Relaxed structures from a DFT study of the aqueous cleavage of the Si-O bond of Si(OH)2-O in the ring Si(OH)2O(SiH2O)2 (a cluster model of strained SiO2) by H3PO4 with H3O⁺; 3 further explicit waters, its parts already together

They can include metastable forms and fragments. Learned potentials proposed many of the starting structures.

The reactants' complex (18 H, 13 O, 1 P and 3 Si atoms, charge +1, singlet), relaxed in B3LYP-D4 in a continuum of water:
35
pbc="F F F"
O 1.517 -1.141 -0.538
Si 0.95 -1.631 0.885
O -0.549 -2.24 0.646
O 1.973 -2.742 1.501
Si 2.895 -2.855 2.869
O 2.602 -1.469 3.718
Si 1.645 -0.156 3.457
O 0.871 -0.416 2.004
O 0.082 0.46 -2.115
P -1.411 0.367 -2.291
O -1.917 -0.9 -3.017
O -2.148 0.404 -0.903
O -1.969 1.519 -3.198
O 0.655 2.651 -0.903
O -1.024 3.929 -2.458
O -0.77 1.642 1.01
O -1.523 -3.08 -1.798
H 0.966 -0.57 -1.137
H -1.104 -2.491 1.401
H 2.463 -4.023 3.657
H 4.32 -2.921 2.5
H 0.632 -0.049 4.521
H 2.473 1.058 3.344
H -1.67 0.875 -0.157
H -1.771 -1.805 -2.523
H -0.229 0.966 1.476
H 0.583 1.777 -1.431
H -1.65 2.438 -2.964
H 0.066 3.284 -1.429
H -0.631 4.457 -3.173
H -1.684 4.507 -2.039
H -1.242 2.144 1.694
H 0.148 2.423 -0.053
H -1.2 -2.839 -0.898
H -2.348 -3.571 -1.657

The products' complex (18 H, 13 O, 1 P and 3 Si atoms, charge +1, singlet), relaxed in B3LYP-D4 in a continuum of water:
35
pbc="F F F"
O -2.574 1.245 0.295
Si -1.017 1.198 -0.118
O -0.437 2.722 -0.23
O -0.761 0.36 -1.464
Si -0.399 -0.723 -2.633
O -0.833 -2.225 -2.164
Si -1.147 -3.375 -1.045
O -1.66 -2.691 0.372
O -0.111 0.561 1.105
P 0.853 -0.599 1.552
O 1.792 -0.095 2.595
O 1.52 -1.16 0.264
O -0.023 -1.751 2.123
O 3.057 0.456 -0.948
O 2.277 2.893 0.11
O 2.694 2.233 2.522
O -3.849 -1.139 0.371
H -3.095 0.401 0.318
H -0.868 3.368 -0.811
H -1.18 -0.375 -3.835
H 1.053 -0.686 -2.892
H 0.084 -4.11 -0.705
H -2.201 -4.25 -1.596
H 2.152 -0.512 -0.246
H -2.504 -2.159 0.384
H 2.189 2.799 3.132
H 2.81 1.366 -0.655
H -0.69 -2.153 1.468
H 2.889 0.436 -1.904
H 1.306 2.974 -0.054
H 2.684 3.719 -0.198
H 2.307 1.257 2.58
H 2.528 2.57 1.554
H -4.425 -1.298 -0.396
H -4.42 -1.258 1.148

An intermediate (18 H, 13 O, 1 P and 3 Si atoms, charge +1, singlet), relaxed in B3LYP-D4 in a continuum of water:
35
pbc="F F F"
O 1.17 1.3 0.886
Si -0.054 1.063 -0.249
O 0.338 0.388 -1.747
O 0.041 2.68 -0.831
Si -0.916 3.977 -1.022
O -2.458 3.512 -0.623
Si -2.977 2.054 -0.063
O -1.655 1.116 0.218
O -0.002 -0.697 0.353
P -0.988 -1.699 0.899
O -0.259 -2.957 1.434
O -1.777 -1.133 2.139
O -2.017 -2.167 -0.148
O 1.999 -2.466 2.649
O 2.506 -1.359 -1.368
O 2.932 -0.583 1.022
O -1.325 -1.667 -2.507
H 1.529 2.201 0.88
H 0.474 1.055 -2.438
H -0.909 4.431 -2.429
H -0.508 5.076 -0.121
H -3.701 2.235 1.21
H -3.831 1.412 -1.083
H -2.123 -0.232 1.991
H 0.6 -2.796 1.947
H 2.841 -0.952 0.057
H 2.578 -3.245 2.715
H -1.746 -2.018 -1.157
H 1.884 -2.149 3.562
H 3.224 -1.16 -1.99
H 1.755 -0.777 -1.633
H 2.612 -1.296 1.655
H 2.259 0.186 1.063
H -0.668 -0.942 -2.356
H -0.827 -2.393 -2.914

An intermediate (18 H, 13 O, 1 P and 3 Si atoms, charge +1, singlet), relaxed in B3LYP-D4 in a continuum of water:
35
pbc="F F F"
O 0.635 2.49 -1.372
Si 0.179 1.281 -0.354
O -1.65 1.917 -0.823
O -0.226 1.586 1.211
Si 0.446 1.506 2.707
O 1.845 0.646 2.568
Si 2.634 0.139 1.208
O 1.769 0.664 -0.082
O -0.406 -0.147 -1.016
P -0.634 -1.633 -0.605
O -0.441 -1.732 0.945
O -2.133 -1.93 -0.955
O 0.275 -2.579 -1.303
O -2.497 -0.948 2.379
O 3.004 0.112 -2.484
O 1.837 -1.979 -3.18
O -3.451 0.132 0.044
H -3.027 -1.693 2.706
H -1.855 2.824 -0.541
H -0.475 0.802 3.618
H 0.744 2.869 3.188
H 2.72 -1.334 1.221
H 3.98 0.746 1.171
H -2.763 -1.201 -0.661
H -1.213 -1.431 1.526
H 1.187 -2.232 -2.407
H 2.588 0.377 -1.628
H -3.284 -0.112 0.986
H -2.272 -0.426 3.167
H 1.595 2.606 -1.444
H 2.345 -1.088 -2.907
H 2.837 0.846 -3.098
H 2.494 -2.693 -3.266
H -2.382 1.332 -0.477
H -4.405 0.285 -0.044

An intermediate (18 H, 13 O, 1 P and 3 Si atoms, charge +1, singlet), relaxed in B3LYP-D4 in a continuum of water:
35
pbc="F F F"
O 1.671 0.922 -0.666
Si -0.183 0.995 -0.895
O 0.143 1.248 -2.493
O -0.172 2.18 0.249
Si -1.187 3.195 1.042
O -2.632 3.153 0.243
Si -3.085 2.15 -0.989
O -1.938 0.974 -1.098
O -0.182 -0.61 -0.337
P -1.086 -1.817 -0.026
O -2.54 -1.474 -0.466
O -0.667 -3.041 -0.865
O -0.992 -2.142 1.463
O -0.212 -0.357 2.94
O 2.838 -1.097 -1.825
O 1.841 -3.555 -0.82
O 2.128 0.657 1.959
H 1.922 0.86 0.299
H -0.636 1.262 -3.068
H -0.64 4.564 0.992
H -1.374 2.732 2.43
H -4.377 1.515 -0.666
H -3.159 2.933 -2.239
H 0.325 -3.307 -0.82
H -2.56 -0.523 -0.801
H 2.1 -4.324 -1.355
H 0.657 0 2.616
H -0.643 -1.347 2.145
H -0.058 -0.674 3.844
H 2.127 0.147 -1.135
H 2.49 -1.956 -1.497
H 2.681 -1.108 -2.782
H 2.177 -3.738 0.074
H 2.341 1.503 2.389
H 2.882 0.078 2.157

An intermediate (18 H, 13 O, 1 P and 3 Si atoms, charge +1, singlet), relaxed in B3LYP-D4 in a continuum of water:
35
pbc="F F F"
O 1.592 0.798 -0.754
Si -0.215 0.834 -0.849
O -0.235 1.175 -2.449
O -0.279 2.01 0.277
Si -1.237 3.166 0.94
O -2.641 3.17 0.067
Si -3.229 2.101 -1.028
O -2.161 0.792 -0.959
O -0.27 -0.747 -0.344
P -1.22 -1.903 0.133
O -2.647 -1.5 -0.062
O -0.882 -3.161 -0.721
O -0.798 -2.222 1.591
O 0.082 -0.323 3.006
O 2.608 -1.238 -1.902
O 1.678 -3.647 -0.827
O 2.296 0.858 1.771
H 1.939 0.849 0.193
H 0.62 1.377 -2.86
H -0.587 4.481 0.81
H -1.521 2.814 2.343
H -4.552 1.592 -0.637
H -3.185 2.683 -2.377
H 0.1 -3.415 -0.749
H -2.534 -0.121 -0.629
H 1.92 -4.409 -1.38
H -0.584 0.374 3.116
H -0.456 -1.425 2.17
H 0.855 0.115 2.578
H 2.042 -0.016 -1.2
H 2.317 -2.091 -1.501
H 3.577 -1.262 -1.895
H 2.048 -3.841 0.051
H 2.448 1.761 2.096
H 3.111 0.372 1.98
